At the r2SCAN+SOC level, ordered Al0.75In0.25P0.5Sb0.5 in Cm shows an energy of mixing from Al2PSb and In2PSb in the Cm structure of 16.08 meV/atom.